Computed values

one additional B atom incorporated in an amorphous Ru50Ta50 matrix, mean over cells, at the most stable site | r²SCAN (remark: a learned potential made the glass) | distance from B to the nearest host atom: 2.09 Å | coordination number of B: 8